First-principles data

AuClO<sub>3</sub>Se (P-1, #2), sulfur atom occupying a chlorine lattice site, crystallographic site 2i, (x, y, z) = (0.27, 0.2, 0.43)
functional: r2SCAN+rVV10 with HSE06 band edges
unpaired electrons (charge +1): 0.00
unpaired electrons (charge 0): 1
unpaired electrons (charge -1): 0.00

BRbS<sub>3</sub> (P2<sub>1</sub>/c, #14), fluorine atom occupying a sulfur lattice site, 4e position (0.06, 0.7, 0.87), grown under conditions most conducive to this defect
functional: r2SCAN with HSE06 band edges
remark: further charges may be stable
formation energy with Fermi level at valence band top (charge +1): 0.23 eV
formation energy with Fermi level at valence band top (charge 0): 1.61 eV
formation energy with Fermi level at valence band top (charge -1): 2.86 eV

Sn2H3CPO3Cl2 (P-1), (01-1) surface, ending in SnH over Cl
functional: r2SCAN+rVV10
surface energy: 0.2 J/m2

AgAl<sub>2</sub>CuS<sub>4</sub> (I-42m, #121), vacant silver site, defect formation energy minimized over growth conditions
functional: r2SCAN with HSE06 band edges
formation energy with Fermi level at valence band top (charge 0): 0.56 eV
formation energy with Fermi level at valence band top (charge -1): 0.81 eV

rhombohedral YOF (R-3m), interstitial W
functional: DD-RSH-CAM
remark: further charges may be stable
emission width at 300 K (electron capture at charge +3): 0.64 eV

monoclinic As<sub>2</sub>Co, tin atom occupying an arsenic lattice site, 4e position (0.35, 0.63, 0.13), grown under conditions most conducive to this defect
functional: r2SCAN with HSE06 band edges
formation energy with Fermi level at valence band top (charge 0): 0.82 eV
formation energy with Fermi level at valence band top (charge -1): 0.83 eV

Al<sub>2</sub>Ba<sub>2</sub>CaP<sub>4</sub> (C2/m, #12), lithium atom occupying a calcium lattice site
functional: r2SCAN+rVV10 with HSE06 band edges
transition level above valence band (+1/-1): 0.19 eV
transition level below conduction band (+1/-1): 0.82 eV

zinc-blende CdTe, arsenic-silver pair (As<sub>Te</sub>–Ag<sub>Cd</sub>)
functional: HSE06
binding energy (positive if they attract) (Fermi level at mid-gap): -0.33 eV
binding energy (positive if they attract) (Fermi level at the conduction band's bottom): -0.56 eV

FeTe<sub>2</sub>V (Pmna, #53)
functional: r2SCAN+rVV10
nearest neighbours (Fe–Fe): 2.34 Å
nearest neighbours (Fe–Te): 2.60 Å
nearest neighbours (Fe–V): 2.69 Å

BCl<sub>12</sub>Sc<sub>7</sub> (11-20) surface (R3, #146), top layer Cl, then Cl, Cl and Sc, from the bulk band edges
functional: r2SCAN
electron affinity: 3.9 eV

ferroelectric orthorhombic HfO<sub>2</sub>, zirconium-tantalum pair (Zr<sub>Hf</sub>–Ta<sub>Hf</sub>)
functional: HSE06
binding energy (positive if they attract) (Ta_Hf(+1) + Zr_Hf(0) → Ta_Hf–Zr_Hf(+1)): 0.01 eV
binding energy (positive if they attract) (Ta_Hf(0) + Zr_Hf(0) → Ta_Hf–Zr_Hf(0)): 0.01 eV
binding energy (positive if they attract) (Ta_Hf(-1) + Zr_Hf(0) → Ta_Hf–Zr_Hf(-1)): 0.02 eV

Sr2TaN3 (C2/c), Sr on Ta's site
functional: r2SCAN with HSE06 band edges
zero phonon line (hole capture at charge -3): 2.29 eV
relaxation energy (hole capture at charge -3): 0.55 eV
mean phonon energy (hole capture at charge -3): 40 meV
lower bound on the Huang Rhys factor (hole capture at charge -3): 13.6
classical barrier to nonradiative capture (hole capture at charge -3): 1.37 eV
emission peak if radiative (hole capture at charge -3): 1.74 eV

As<sub>3</sub>PSn<sub>2</sub>Zn<sub>2</sub> (0 0 1) surface (C2, #5), top layer a half layer of As, then Zn, from the bulk band edges
functional: HSE06
electron affinity: 4.0 eV

Mo<sub>0.5</sub>Rh<sub>0.5</sub>O<sub>2</sub> (P4<sub>2</sub>/mnm, #136), chemically disordered alloy
functional: r2SCAN+U
mean sizes of spin moments in atomic spheres (Mo): 0.86 μB
mean sizes of spin moments in atomic spheres (Rh): 0.17 μB
mean sizes of spin moments in atomic spheres (O): 0.06 μB

LuPS<sub>4</sub> (P2<sub>1</sub>/c, #14)
functional: r2SCAN+rVV10
exfoliation energy: 15.0 meV/Å²
exfoliation energy: 50 meV/atom
layer ionisation energy: 6.77 eV
layer electron affinity: 4.10 eV
layer thickness between outermost nuclei: 5.13 Å

CuFe<sub>2</sub>InSe<sub>4</sub> (1 1 0) surface (I-42m, #121), top layer Se, then 2 Fe, from the bulk band edges
functional: HSE06
electron affinity: 4.4 eV